DFT results

compound  symmetry  case  theory  DOS within ~0.4 eV of E$_F$ [states/eV per atom]
W$_3$Si$_5$C$_8$  Pm  neutral vacancy on the W sublattice (site 1 of 3), supercell of 64 atoms  HISS  0.112
VPd9Zn2  P4/mmm  neutral Pd vacancy (site 3 of 4), 48-atom cell  BEEF-vdW  0.893